First-principles data

compound	space group	theory	atomic volume [Å^3/atom]
Y3Fe2Au	P4/mmm	PET-OMat-S (machine-learned potential)	21
Co3RuNi4	P4/mmm	MACE-MPA-0 (machine-learned potential)	11